{"compound": "Mg2RuAg", "space_group": "P4/mmm", "method": "HSE06", "density of states within about 0.4 eV of the Fermi level [states/eV per atom]": 0.342, "shear modulus (Hill average) [GPa]": 56.16, "Young's modulus (Hill average) [GPa]": 142.1, "elastic constant C11 [GPa]": 169.4, "elastic constant C12 [GPa]": 61.38, "elastic constant C13 [GPa]": 74.50}
{"compound": "Al2Ga2Se3STe2", "space_group": "No. 8", "system": "1 + 1 superlattice", "method": "PBEsol+D3", "computed band gap [eV]": 1.61}
{"compound": "Ta2Nb2Mn3Fe", "space_group": "No. 25", "system": "2 + 2 superlattice", "method": "PBEsol+DMFT", "largest lasting moment of a d shell in the paramagnet [μB]": 0.762, "largest instantaneous moment of a d shell [μB]": 1.831, "mass enhancement of the quasiparticles": 1.614}
{"compound": "Mo6MgCd", "space_group": "No. 115", "system": "2 + 2 superlattice", "method": "PET-OMat-S (machine-learned potential)", "volume [Å³ per atom]": 16.3}
{"compound": "B2AsP", "space_group": "No. 115", "system": "3 + 3 superlattice", "method": "PBEsol", "onset of strong absorption (10 per μm) [eV]": 3.368, "reflectance at 589 nm [%]": 29.67, "refractive index at 589 nm": 3.393, "extinction coefficient at 589 nm": 0.006, "refractive index at 193 nm": 2.336, "extinction coefficient at 193 nm": 3.563}
{"compound": "W6SnPb", "space_group": "No. 200", "system": "1 + 1 superlattice", "method": "PET-OMAD-S (machine-learned potential)", "elastic Debye temperature [K]": 309.9}
{"compound": "ScAgCuIn", "space_group": "F-43m", "method": "HSE12", "Poisson's ratio (Hill average)": 0.321}
{"compound": "tantalum diselenide", "system": "freestanding sheet, two layers, turned 180°, Se over Se", "method": "r2SCAN+D3(BJ)", "density of states within about 0.2 eV of the Fermi level [states/eV per atom]": 0.546, "binding energy of the two layers [J/m²]": 0.315}
{"compound": "rhombohedral potassium niobate", "space_group": "No. 160", "measured": "KNbO3 (Amm2): refractive index = 2.33 (at 633 nm)", "method": "r²SCAN", "remark": "doubtful: two programs disagree under PBEsol", "reflectance at 589 nm [%]": 16.60, "refractive index at 193 nm": 0.823, "extinction coefficient at 193 nm": 0.949}
{"compound": "Mn4FeCoNi2", "space_group": "No. 47", "system": "1 + 1 superlattice", "method": "PBEsol", "remark": "doubtful", "energy of formation [eV per atom]": 0.03}
{"compound": "LaCeCu2Si2", "space_group": "P-3m1", "system": "1 + 1 superlattice", "method": "PBEsol", "computed band gap [eV]": 0.00}
{"compound": "RuPSe", "space_group": "P21/c", "method": "mBJ", "hole mass (harmonic mean over directions) [m_e]": 0.625}
{"compound": "Co2NiCuAl2In2", "space_group": "Pm", "system": "2 + 2 superlattice", "method": "PBEsol", "volume [Å³ per atom]": 13.5}
{"compound": "BaPtInGe2", "space_group": "No. 107", "method": "PBEsol", "elastic Debye temperature [K]": 244.7}
{"compound": "VRh", "space_group": "No. 123", "method": "r²SCAN", "energy of formation [eV per atom]": -0.40}
{"compound": "Cs2KCu3AsP", "space_group": "No. 160", "method": "LDA", "mean electron mass [electron masses]": 0.33}